1. Co<sub>4</sub>MgSc<sub>2</sub>Zn in Amm2: optB88-vdW density of states within about 0.4 eV of the Fermi energy 0.889 states/eV per atom
2. Co<sub>3</sub>Ni<sub>3</sub>Pd<sub>2</sub> in P3m1, point defect Fe<sub>Ni</sub> (site 2 of 3), 16.7% Fe substitution: MGGAC density of states within about 0.4 eV of the Fermi energy 0.954 states/eV per atom, DOS spin polarization near E<sub>F</sub> -69.55 %, total magnetic moment per cell 18.8 μB, highest spin moment of any atom 2.976 μB